DFT results

Calculations on PbGa2Br8 [C2/m] with HSE06 hybrid DFT yield a computed Eg of 4.14 eV. Calculations on Co4Ga3Ge [R3] with r2SCAN meta-GGA yield a computed Eg of 0.00 eV.